Calculated properties

Calculations on BaCu9Ge4 in I4/mcm with r²SCAN yield a mean energy of a set of vacancies of 0.48 eV.
Calculations on NiCoMg in Imma with r²SCAN yield a mean energy of a set of vacancies of 1.73 eV.
With r²SCAN, we obtain for Ni6YGe4 in R-3m a mean energy of a set of vacancies of 0.20 eV.
With r2SCAN+rVV10, we obtain for Cu4PtZr in F-43m a mean energy of a set of vacancies of 1.54 eV.
With r²SCAN, we obtain for Al4Co in Cmmm a mean energy of a set of vacancies of 1.31 eV.
Calculations on Zr2Co17 in P63/mmc with r²SCAN yield a mean energy of a set of vacancies of 1.61 eV.
Calculations on TiPdSi in Pnma with r²SCAN yield a mean energy of a set of vacancies of 2.22 eV.
With r²SCAN, we obtain for YCu2Si2 in I4/mmm a mean energy of a set of vacancies of 1.73 eV.